Computed values

Within DFT-PBEsol, Gd2Co2Si5Ge (No. 38) is found to have a mean shortest distance from Ge to any other atom of 2.253 Å. Within DFT-r2SCAN, Ce2Co2Si3Ge3 (No. 5) is found to have a mean shortest distance from Ge to any other atom of 2.304 Å and a mean shortest distance from Si to any other atom of 2.241 Å. Within DFT-r2SCAN, SnGe6C (No. 6) is found to have a mean shortest distance from Ge to any other atom of 2.248 Å. Within DFT-r2SCAN, Sn3Si2Ge4C3 (No. 8) is found to have a mean shortest distance from Ge to any other atom of 2.246 Å and a mean shortest distance from Si to any other atom of 1.890 Å. Sn2Si4GeC (No. 35) was studied in DFT-r2SCAN, where its mean shortest distance from Ge to any other atom equals 2.420 Å.